Computed values

| Formula | Method | Remark | Schottky barrier height for electrons [eV] | Schottky barrier height for holes [eV] |
|---|---|---|---|---|
| LaMg2(110) deposited on RbNdSe2(10-14) | r2SCAN+rVV10 with HSE06 band edges | this method failed a lab check: a barrier's change between two metals on one substrate; 4f levels left out | 0.258 | 2.25 |